Simulation summary

* SrMgOTe (space group P63mc): vdW-DF2 elastic constant C13 26.97 GPa, elastic constant C33 66.91 GPa, elastic constant C44 24.05 GPa, Poisson's ratio (Voigt–Reuss–Hill average) 0.274, longitudinal wave velocity of the polycrystalline aggregate 4.285 km s⁻¹, aggregate shear-wave velocity VS 2.393 km s⁻¹
* Cu2Ga2Se3Te (space group C2): LDA (remark: doubtful: it includes the strain energy of another functional's geometry) ΔEf -0.37 eV/atom
* InGaSTe (space group P3m1): LDA theoretical band gap 0.27 eV
* InAl2GaBAs5 (space group Cm), biaxially strained by +1% in the (001) plane: PBEsol average volume per atom 21.8 Å^3/atom
* AlBr2I (space group P-1), at 2 GPa: r2SCAN+D3(BJ) lowest optical phonon frequency at Γ (imaginary shown as negative) 41.51 cm-1
* Cd2Mg2SSe3 (space group Amm2): PET-MAD-S 1.6 (machine-learned potential) bulk modulus K 50 GPa
* Ti3Rh (space group Fm-3m): PBEsol+DMFT (remark: not the ground state) largest paramagnetic-state d-shell local moment at long times 0.770 Bohr magnetons, maximum equal-time d-shell moment 1.812 Bohr magnetons, mass enhancement m*/m 1.468
* InAl4PAs4 (space group R3m), -0.75% axial strain in the [0001] direction: HSE06 theoretical band gap 1.51 eV
* NbPd6Sn (space group P4/mmm): PBEsol theoretical band gap 0.00 eV
* Ga4Se3S5 (space group P1), biaxially strained by -1.2% in the (001) plane: r²SCAN theoretical direct band gap 1.318 eV
* LaNiSi2 (space group R-3m), with the lattice vectors of SrNiSi2: r2SCAN+rVV10 D(E) averaged from about 0.2 eV below to about 0.2 eV above EF 0.381 states/eV per atom, mean Fermi velocity ⟨vF⟩ 5.703 10⁵ m/s, Drude ħω_p (rms average over x, y and z) 4.407 eV, ωp (basal plane) 4.671 eV, c-axis Drude plasma frequency 3.826 eV, orientationally averaged ρλ figure of merit 15.51 10⁻¹⁶ Ω m²
* Ir4PtAl5 (space group P4/mmm): HSE06 (remark: doubtful: it includes the strain energy of another functional's geometry) ΔEf -1.15 eV/atom
* Nb2Cu3 (space group Immm): r2SCAN+SOC ΔEf 0.10 eV/atom
* Sc2AlN3 (space group I4/mmm), +0.75% axial strain in the [001] direction: SCAN strain energy Es 0.586 meV atom⁻¹, uniaxial stress (tension positive) 2.482 GPa
* Sc3Pd2Ni (space group P4/mmm), [110] axis strained by -3%, remaining dimensions unchanged: PBEsol D(E) averaged from about 0.2 eV below to about 0.2 eV above EF 0.623 states/eV per atom, uniaxial stress (tension positive) -5.820 GPa
* BaCu2O2 (space group I41/amd), [001]–[100] shear strain: +4.5%: r2SCAN+D3(BJ) strain energy Es 1.882 meV atom⁻¹, shear stress 0.834 GPa